DFT results

1. Si4GeSn3 (P2), +2.25% shear strain between [001] and [010]: TPSS average DOS within approximately ±0.2 eV of the Fermi level 0.032 states/eV per atom, E_strained − E_unstrained 1.865 meV per atom, σ_shear 1.030 GPa
2. TaNbC2 (P-6m2): PBE average DOS within approximately ±0.2 eV of the Fermi level 0.433 states/eV per atom, avg. Fermi velocity vF 6.179 10⁵ m/s
3. tetragonal ordered InTe0.5Se0.5 (#123), under 3 GPa: LDA (remark: doubtful: the k-mesh, or the interpolation on it, may be too coarse) average DOS within approximately ±0.2 eV of the Fermi level 0.534 states/eV per atom, avg. Fermi velocity vF 6.412 10⁵ m/s
4. orthorhombic AlCuCo (#74), under 12 GPa: PBE average DOS within approximately ±0.2 eV of the Fermi level 0.578 states/eV per atom, spin polarization near the Fermi level -33.65 %, largest atomic spin magnetic moment 0.862 μ_B
5. ZrReS4 (P-6m2), -0.5% biaxial strain in the (0001) plane: vdW-DF average DOS within approximately ±0.2 eV of the Fermi level 0.544 states/eV per atom
6. D022 Ni3Ta (#139): PBEsol average DOS within approximately ±0.2 eV of the Fermi level 0.371 states/eV per atom, avg. Fermi velocity vF 4.430 10⁵ m/s, unscreened plasma energy averaged over polarisation directions 4.305 eV, Drude ħω_p (ab-plane component) 4.541 eV, intraband plasma frequency ωp (E ∥ c) 3.788 eV, product of resistivity and electron mean free path, averaged over directions 13.21 10⁻¹⁶ Ω m²
7. orthorhombic CuCaOTe (#47): PBE average DOS within approximately ±0.2 eV of the Fermi level 0.455 states/eV per atom, avg. Fermi velocity vF 3.787 10⁵ m/s
8. trigonal FeVC (#156), under 4 GPa: PBE average DOS within approximately ±0.2 eV of the Fermi level 0.937 states/eV per atom, avg. Fermi velocity vF 2.315 10⁵ m/s, spin polarization near the Fermi level 14.01 %, largest atomic spin magnetic moment 0.976 μ_B
9. orthorhombic Cu2SrO3 (#65), -1% isotropic strain within the (001) plane: PBE average DOS within approximately ±0.2 eV of the Fermi level 0.312 states/eV per atom, E_strained − E_unstrained 3.986 meV per atom
10. tetragonal PtPd (#123), same cell size and shape as PdNi: PBEsol average DOS within approximately ±0.2 eV of the Fermi level 1.309 states/eV per atom, avg. Fermi velocity vF 4.477 10⁵ m/s, arithmetic mean of the Voigt and Reuss shear moduli 140.8 GPa, Hill-averaged Young's modulus 388.4 GPa, elastic constant C11 692.1 GPa, elastic constant C12 405.1 GPa
11. Sr2HfRuO6 (I4/m), -1% biaxial strain in the (100) plane: PBE average DOS within approximately ±0.2 eV of the Fermi level 0.277 states/eV per atom, spin polarization near the Fermi level -98.30 %, largest atomic spin magnetic moment 1.399 μ_B, E_strained − E_unstrained 2.723 meV per atom, mean in-plane stress σ∥ (positive = tensile) -3.213 GPa
12. AuGa3 (Amm2): PBEsol average DOS within approximately ±0.2 eV of the Fermi level 0.356 states/eV per atom
13. monoclinic Al2Ga2N3As (#6): rSCAN average DOS within approximately ±0.2 eV of the Fermi level 0.051 states/eV per atom
14. BaMnS3 (P63/mmc): PBE (remark: doubtful) average DOS within approximately ±0.2 eV of the Fermi level 0.160 states/eV per atom, spin polarization near the Fermi level -35.07 %
15. B2 CoFe (#221): SCAN average DOS within approximately ±0.2 eV of the Fermi level 0.371 states/eV per atom, avg. Fermi velocity vF 6.313 10⁵ m/s, spin polarization near the Fermi level -30.45 %, largest atomic spin magnetic moment 3.010 μ_B [experiment: ordered moment 2.9 μB (for Fe, ordered alloy, neutron diffraction and magnetometer)]
16. orthorhombic TiWO4 (#65), [010] axis strained uniaxially by +1%: PBE average DOS within approximately ±0.2 eV of the Fermi level 0.624 states/eV per atom, E_strained − E_unstrained 1.211 meV per atom, σ (uniaxial, tension positive) 3.755 GPa
17. tetragonal NbTaTiC3 (#107): PBEsol average DOS within approximately ±0.2 eV of the Fermi level 0.326 states/eV per atom, unscreened plasma energy averaged over polarisation directions 6.463 eV, Drude ħω_p (ab-plane component) 6.446 eV, intraband plasma frequency ωp (E ∥ c) 6.497 eV, product of resistivity and electron mean free path, averaged over directions 8.745 10⁻¹⁶ Ω m², ρλ perpendicular to the c-axis 8.858 10⁻¹⁶ Ω m²
18. hexagonal CoIrMn2Ge2 (#187), +2% isotropic strain within the (0001) plane: LDA average DOS within approximately ±0.2 eV of the Fermi level 0.750 states/eV per atom, spin polarization near the Fermi level -2.84 %, largest atomic spin magnetic moment 2.789 μ_B
19. orthorhombic elemental tin (#65): PW91 average DOS within approximately ±0.2 eV of the Fermi level 0.540 states/eV per atom, avg. Fermi velocity vF 13.69 10⁵ m/s
20. WSeTe, ultrathin sheet, +3% uniaxial strain along the shortest lattice vector: vdW-DF2 average DOS within approximately ±0.2 eV of the Fermi level 0.182 states/eV per atom, E_strained − E_unstrained 5.758 meV per atom, in-plane uniaxial stress (+ tensile, − compressive) 1.756 N/m
21. trigonal PtNiS2 (#164), same cell size and shape as PdPtS2: PBE average DOS within approximately ±0.2 eV of the Fermi level 0.618 states/eV per atom, avg. Fermi velocity vF 3.144 10⁵ m/s
22. rock-salt hafnium mononitride (#225): LDA average DOS within approximately ±0.2 eV of the Fermi level 0.309 states/eV per atom, avg. Fermi velocity vF 10.82 10⁵ m/s
23. tetragonal ScFeLa2O6 (#123): LDA average DOS within approximately ±0.2 eV of the Fermi level 0.362 states/eV per atom, spin polarization near the Fermi level -78.62 %, largest atomic spin magnetic moment 2.009 μ_B
24. PbCr2SiO6 (P4mm): LDA average DOS within approximately ±0.2 eV of the Fermi level 0.381 states/eV per atom, spin polarization near the Fermi level 98.32 %, largest atomic spin magnetic moment 2.111 μ_B